Computed values

## In3Al2N2P3 (Imm2, no. 44), (010) facet, 3.8 Å thick film
HSE06 results
specific surface energy: 0.68 J m-2

## NbRh (P4/mmm, no. 123)
PBEsol+DMFT results
maximum long-time d-shell magnetic moment in the paramagnetic phase: 0.126 μ_B
largest instantaneous d-shell magnetic moment: 1.728 μ_B
quasi-particle mass in units of the bare band mass: 1.125

## NaSrGaF6 (P312), O substituting for F, 5.56% O
mTASK results
total spin magnetic moment of the cell: 0.998 μ_B
largest atomic spin magnetic moment: 0.794 μ_B

## La2SnO, slab model of the (001) surface, around 9 Å in thickness, indices relative to the ordered structure's axes, outermost La exchanged for Y
PBEsol results
mean distance to the closest neighbouring atom: 2.511 Å
thickness between the outermost atoms: 5.845 Å
nearest-neighbor distance between a substituted site and the rest of the film: 2.106 Å

## CdHg3SeS3 (R3m, no. 160)
PET-MAD-S 1.6 (machine-learned potential) results
transverse wave speed cT in a polycrystalline solid: 1.365 km/s
Debye temperature (elastic): 153.4 K

## Hf3S4Se2 (P31m, no. 157), free-standing 2D crystal, thickness 1 layer
HSEsol results
remark: doubtful
E_vac − E_VBM: 6.57 eV

## Ca3SnSe4, slab model of the (110) surface, thickness ≈ 12 Å, indexed as {100} in the underlying cubic cell, Mg substituted for the outermost Ca
PBEsol results
electron affinity (EA): 3.82 eV

## TiGa6 (P63/mmc), Sc substituting for Ti, 1 in 6
MACE-MPA-0 (machine-learned potential) results
energy of substitution: 0.19 eV

## Hf12TiAl3 (P4/mmm, no. 123), neutral Ar in an interstitial position, 32-atom supercell, elemental reference states
r²SCAN+SOC results
remark: doubtful: it includes the strain energy of another functional's geometry
formation energy: 6.60 eV

## Pb2SnS2Se (P-3m1, no. 164), (11-20) facet, 8.4 Å thick film
HISS results
E_vac − E_VBM: 5.03 eV

## IrCo2Ni (P4/mmm, no. 123)
PBEsol results
compression modulus: 245 GPa

## TiIr2Al (I4/mmm, no. 139), Ag substituting for Ir, 1 out of 16
PET-OMat-S (machine-learned potential) results
energy of substitution: 2.05 eV

## ordered ReS0.5Te1.5 (P-1, no. 2)
mTASK results
calculated band gap: 0.78 eV

## cubic antiperovskite Ca3GeO, P substituting for O, 1 out of 8
r2SCAN results
energy of substitution: 6.29 eV

## Tl2HgSnS4 (C2, no. 5)
r2SCAN results
remark: doubtful
electron effective mass: 0.51 m_0

## trigonal KLiSO4, Na substituting for Li, 1 out of 6
OFR2 results
calculated maximum bandgap in the neighbourhood of the Fermi energy: 5.209 eV
calculated E_gap (HOMO-LUMO): 5.209 eV

## TiHf4NbC6 (P3m1, no. 156), neutral Nb on the Ti site, cell size N_atoms = 48
PBEsol results
N(E) within ~0.4 eV of EF: 0.213 states/eV per atom

## Zr8Au (I4/mmm), (001) surface, 4.2 Å film
HSE06 results
remark: doubtful: it includes the strain energy of another functional's geometry
specific surface energy: 1.41 J m-2

## Pd2Ga2Al (P-3m1, no. 164)
PBEsol results
volume: 15.9 Å³/atom

## TiAg4 (Immm, no. 71)
r²SCAN+D3(BJ) results
N(E) within ~0.4 eV of EF: 0.524 states/eV per atom

## Ge3SiC (Cm, no. 8), (010) facet, 7.3 Å thick film
MS-B86bl results
remark: doubtful: it includes the strain energy of another functional's geometry
specific surface energy: 0.96 J m-2

## FeIr2Pt (I-4m2, no. 119), (100) facet, 3.8 Å thick film
PBEsol results
specific surface energy: 2.69 J m-2

## MoCo8 (I4/mmm)
PBEsol results
formation energy per atom: 0.04 eV/atom

## TiCr2 (Fd-3m, no. 227), Hf substituting for Ti, 1 out of 8
LAK results
N(E) within ~0.4 eV of EF: 0.571 states/eV per atom

## Y3CBi (P4/mbm)
PBEsol results
formation energy per atom: -0.65 eV/atom

## Cu2Sn3, slab model of the (0001) surface, roughly 8 angstroms thick
SG4 results
calculated band gap: 0.00 eV

## FrCu3S2 (P-3m1, no. 164), neutral Cu interstitial, cell size N_atoms = 36
PBEsol results
remark: doubtful
total spin magnetic moment of the cell: 0.333 μ_B
largest atomic spin magnetic moment: 0.042 μ_B

## MgPd6Ag5 (Cmmm), (010) surface, 18.0 Å film
r²SCAN+D3(BJ)-ATM results
specific surface energy: 1.55 J m-2

## ScCuOS (R-3m), (11-20) surface, 3.6 Å film
r²SCAN+rVV10 results
E_vac − E_VBM: 5.01 eV

## NaAlAsO4F (C2/c), neutral F vacancy, 32-atom cell, from the pure elements
r2SCAN results
formation energy: 7.02 eV

## In2Ga3As4Sb (I-4m2, no. 119)
PET-MAD-S 1.6+D3(BJ) (machine-learned potential) results
remark: without LO-TO splitting
highest-frequency Γ mode without LO–TO splitting: 262 1/cm

## AgSnBi (R-3m, no. 166), (10-11) facet, 11.5 Å thick film
r2SCAN results
N(E) within ~0.2 eV of EF: 0.399 states/eV per atom